Within r2SCAN, La$_{6}$Al$_{2}$CO (Fm$\bar{3}$m) is found to have a transverse wave speed c$_{T}$ in a polycrystalline solid of 2.743 km s⁻¹ and a Debye temperature (elastic) of 301.8 K. Sc2HfO5 (C2/c) was studied in PBEsol, where its cell volume per atom equals 12.2 Å³/atom. Within EV93, In$_{3}$Al$_{2}$P$_{4}$Sb (R3m) is found to have a m$_{e}$* of 0.14 m₀. InAl2N3 (P-3m1) (-0.8% uniaxial strain along [11-20]) was studied in HSE06, where its computed minimum direct band gap equals 4.231 eV. MgMnP (P4/nmm) was studied in r2SCAN+rVV10, where its DOS within ~0.2 eV of E$_{F}$ equals 0.329 states/eV per atom, its electron spin polarization in an energy window around E$_{F}$ equals 42.66 % and its largest local spin magnetic moment μ$_{spin}$ equals 2.499 μB. Within r2SCAN, InGa$_{2}$Te$_{2}$ (R3m) is found to have a DOS within ~0.2 eV of E$_{F}$ of 0.296 states/eV per atom, a VRH shear modulus G of 23.16 GPa, a VRH Young's modulus of 57.59 GPa, an isotropic Poisson ratio (VRH) of 0.243, a longitudinal sound velocity v$_{l}$ (polycrystalline) of 3.288 km s⁻¹ and a transverse wave speed c$_{T}$ in a polycrystalline solid of 1.915 km s⁻¹. Within vdW-DF2, RbBrCl$_{2}$ (R$\bar{3}$m) is found to have a m$_{e}$* of 1.12 m₀. CoMn$_{3}$Ni$_{4}$ (P4/mmm) was studied in MEAM (force field) (remark: not the ground state; without LO-TO splitting), where its highest Γ-point phonon frequency equals 289 cm^-1. Within HSE06, Ti$_{5}$MoC$_{3}$N$_{3}$ (P3m1) is found to have a formation enthalpy of -1.24 eV/atom. Mn2FeCoAl8 (I4/mmm) was studied in PBEsol, where its min. optical phonon freq. at Γ (imag. as negative) equals 146.4 cm^-1. Within HSE12s, Ta$_{2}$NbAsB$_{2}$ (Amm2) (remark: doubtful: the cell is unstable against strain in DFT) is found to have a bulk modulus B$_{0}$ of 201 GPa. Within PET-MAD-S 1.6 (machine-learned potential), MoNb$_{6}$Pd (I4/mmm) is found to have a min. optical phonon freq. at Γ (imag. as negative) of 116.0 cm^-1. Within PBEsol, Ga$_{2}$NP (R3m) ((0001) in-plane biaxial strain of +3%, no out-of-plane cell relaxation) (remark: without LO-TO splitting) is found to have a highest Γ-point phonon frequency of 597 cm^-1. Within HSEsol, Zr3Ag2PdAl3 (P-62m) (on the lattice of Zr3Rh2PdAl3) is found to have a DOS within ~0.2 eV of E$_{F}$ of 0.347 states/eV per atom. GaBP2 (P-4m2) was studied in r2SCAN, where its lattice parameter a equals 3.488 Å, its c equals 5.143 Å, its calculated density equals 3.781 g/cc, its mean nearest-neighbour (NN) spacing equals 2.113 Å, its minimum first-shell distance around Ga equals 2.292 Å and its maximum distance from Ga to its first-shell neighbors equals 2.292 Å. Within HSE06, Ge5SSeTe3 (Cm, #8) is found to have a computed minimum direct band gap of 0.995 eV. Within PET-OMat-S (machine-learned potential), CaRu$_{2}$As$_{2}$ (I4/mmm) is found to have a formation enthalpy of -0.62 eV/atom. SrRu$_{2}$P$_{2}$ (I4/mmm) was studied in SevenNet-0 (machine-learned potential), where its cell volume per atom equals 18.7 Å³/atom. SrMg5P4 (P-3m1) was studied in PBEsol, where its cell volume per atom equals 20.9 Å³/atom. Ir$_{2}$NiGa (P4/mmm) was studied in HSE06, where its cell volume per atom equals 12.9 Å³/atom. Cs$_{2}$K$_{2}$Mg$_{4}$SbAs$_{3}$ (I4mm) was studied in PET-OMat-S+D3(BJ) (machine-learned potential), where its VRH shear modulus G equals 13.88 GPa, its VRH Young's modulus equals 34.89 GPa, its highest Γ-point phonon frequency of the simulation cell equals 311.3 cm^-1, its enthalpy of mixing ΔH$_{mix}$ from the P4mm end members CsKMg$_{2}$Sb$_{2}$ and CsKMg$_{2}$As$_{2}$ equals 12.83 meV/atom, its isotropic Poisson ratio (VRH) equals 0.257 and its longitudinal sound velocity v$_{l}$ (polycrystalline) equals 3.402 km s⁻¹. Within r2SCAN, Hf3TaCN3 (Pm-3m) is found to have a calculated density of 13.87 g/cc, a mean nearest-neighbour (NN) spacing of 2.259 Å, a lattice parameter a of 4.519 Å and a mean distance d$_{avg}$ of the 6 nearest atoms from the Ta site of 2.259 Å. AsSCl (P3m1) was studied in rev-vdW-DF2, where its bulk modulus B$_{0}$ equals 31 GPa. Au$_{5}$Ag (P$\bar{6}$m2) was studied in vdW-DF, where its cell volume per atom equals 19.3 Å³/atom. ScZrIr2 (Fm-3m) was studied in r2SCAN, where its DOS within ~0.2 eV of E$_{F}$ equals 0.765 states/eV per atom, its average Fermi velocity equals 4.993 10⁵ m/s, its Drude ħω_p (rms average over x, y and z) equals 6.003 eV and its direction-averaged ρλ equals 8.194 10⁻¹⁶ Ω m². Within r2SCAN, CaSb$_{2}$SnO$_{6}$ (R3) (applied [1$\bar{1}$00]–[0001] shear of +0.75%) is found to have a min. optical phonon freq. at Γ (imag. as negative) of 36.10 cm^-1, a direction-averaged optical dielectric constant of 3.765 and a directionally averaged long-wavelength refractive index of 1.940. InAl$_{4}$N$_{3}$As$_{2}$ (I$\bar{4}$m2) was studied in HSE06, where its elastic constant C$_{33}$ equals 155.9 GPa, its elastic constant C$_{44}$ equals 54.20 GPa, its isotropic Poisson ratio (VRH) equals 0.304, its Vickers hardness (empirical model) equals 8.777 GPa, its longitudinal sound velocity v$_{l}$ (polycrystalline) equals 6.717 km s⁻¹ and its transverse wave speed c$_{T}$ in a polycrystalline solid equals 3.566 km s⁻¹. Within r2SCAN, MgCN$_{2}$ (R$\bar{3}$m) (applied [11$\bar{2}$0]–[1$\bar{1}$00] shear of +1.5%) is found to have a computed minimum direct band gap of 5.172 eV. Experiment gives unstrained SiO2 (quartz, P3121) a refractive index of 1.54 (rounded). Experiment gives unstrained SiO2 (α-quartz, P3121) an exciton binding energy of 0.6 eV (single crystal, approximate, absorption edge minus first exciton peak). Within G0W0+BSE, beta-cristobalite SiO$_{2}$ (I$\bar{4}$2d) (applied [110]–[001] shear of +4.5%) is found to have a binding energy of the first direct exciton of 1.374 eV and a BSE refractive index at 589 nm of 1.502. Within r2SCAN, TaIrCo4 (F-43m) is found to have a net spin moment of 1.25 Bohr magnetons per atom. Within MACE-MPA-0 (machine-learned potential), K$_{2}$Ag$_{2}$TiSe$_{4}$ (C222) (remark: without LO-TO splitting) is found to have a highest Γ-point phonon frequency of 286 cm^-1. Within PBEsol, CoAgSn$_{4}$ (P4/mmm) (remark: without LO-TO splitting) is found to have a highest Γ-point phonon frequency of 174 cm^-1.